Simulation summary

* Cd4S2TeSe (I-4m2): MACE-MPA-0 (machine-learned potential) (remark: doubtful: the cell and its end members may not have kept one structure) energy of mixing from Cd2SSe and Cd2STe in the I41/amd structure 10.66 meV/atom